Within HSE06 on r2SCAN+rVV10 geometries, La/W co-substituted Pca2₁ Hf0.5Zr0.5O2 (La on 12.5% of cation sites, W on 6.25% of cation sites) (stress-free, one quasi-random Hf13Zr13La4W2O64 cell, lowest unconstrained path found for polarization reversal in 32 formula units) is found to have a theoretical band-gap energy (at the transition state) of 3.97 eV.
Within r2SCAN+rVV10, the band of the antisymmetric deformation of CH3 bonded to Si (6 modes per cell) at the reacting site after the step O-H* + SiMe3(NMe2) → O-SiMe3* + HNMe2 on amorphous HfO2 with 6.7 OH/nm² (1.2 nm² cell) (remark: such values missed their lab check in r2SCAN+rVV10; one small patch, and a learned potential made the glass; the product may have lower forms) is found to have a harmonic freq. (intensity-weighted avg.) of 1452 cm⁻¹ and a harmonic frequency of the deuterated isotopologue (D replacing H) of 1048 cm⁻¹.
N on O's site next to Ti on Hf's site in HfZrO4 [Pc] (polar orthorhombic phase, Hf and Zr in alternate (001) planes, charge +1, on the O site with 2 Hf at 2.04 to 2.14 Å and 1 Zr at 2.17 Å, atom: O with 1 N at 1.51 Å, 1 Ti at 1.92 Å and 1 Zr at 2.24 Å, 1.5 Å from the defect) was studied in HSE06 ΔSCF on r2SCAN geometries (remark: such values missed their lab check), where its O 1s core-level shift relative to the same site in the perfect crystal equals 2.01 eV and its ΔE_B(O 1s) relative to the perfect-crystal O site average equals 1.77 eV.
Within harmonic transition-state theory on optB88-vdW//rev-vdW-DF2, the reaction Co(iPr-dad)2* → Co(CH3CH(CH3)NCHCNCH(CH3)CH3)(iPr-dad)* + H* on Co/Si-terminated CoSi(100) precovered with 5.1 Cl per nm² (1.56 nm² cell, iPr-dad: 1,4-diisopropyl-1,4-diazabutadiene) (remark: the same calculation in rev-vdW-DF2 missed its lab check on clean surfaces' barriers; the barrier may be far too high, as the path may not begin at the reactant's lowest pose; any barrier to entering the layer is left out; may be too fast, as any rise to the separated fragments isn't counted) is found to have a decadic logarithm of the reactive sticking coefficient at 300 °C in the absence of blocking by the layer of 0.0.
A Ga atom (bonded to 4 O; 3.30 Å from the defect) at interstitial H (charge -1; as H on metal; nearest metals Ga at 1.7 Å, In at 2.1 Å, In at 2.1 Å, In at 2.9 Å and Ga at 3.2 Å) in amorphous In-Ga-Zn oxide (In:Ga:Zn = 3:2:1) was studied in HSE06 on r2SCAN geometries (remark: such values missed their lab check; a learned potential made the glass; usually not the lowest form at this charge), where its nuclear quadrupole coupling constant C_Q of ⁷¹Ga equals 18.6 MHz.
Within RPBE//rev-vdW-DF2, the reaction SiH3N(CH3)2* → SiH2N(CH3)2* + H* on Si-terminated MnP-type RhSi(011) (axes b < a < c) precovered with 12.6 Si per nm² (1.58 nm² cell) (remark: the search may have missed a lower arrangement of the layer; it binds differently on the clean surface) is found to have a change in transition-state energy from the clean surface, with both energies relative to the gas of 1.35 eV.
Within PBEsol, Ta substituting for Si at the Σ5 (310)[001] symmetric tilt grain boundary in fluorite CoSi2 (one solute atom per 0.89 nm²) (remark: not checked against measurements; the solute relaxes over 1 Å off that site) is found to have a segregation energy at the most stable site, relative to a substitutional site in bulk CoSi2 (negative = favorable segregation) of -1.14 eV.
Within r²SCAN, an O atom (bonded to 1 In, 2 Ga and 1 Zn; to 2 Ga and 1 Zn without the defect; 2.90 Å from the defect) at interstitial H (charge +1; as a hydroxyl; nearest metals Zn at 2.4 Å, Zn at 2.4 Å, Zn at 2.5 Å, In at 2.7 Å and Zn at 2.8 Å) in amorphous phase of In-Ga-Zn-O with 1:1:2 cation stoichiometry (remark: not checked against measurements; a learned potential made the glass; includes a lasting rearrangement of the glass; without the cell's charged background, about 0.2 eV higher per unit of positive charge; with the core hole its sign may differ) is found to have an initial-state O 1s binding energy relative to the average for oxygen in the defect-free film of 0.16 eV and an initial-state O 1s core-level shift (CLS) from the same atom's binding energy in the pristine structure of 0.22 eV.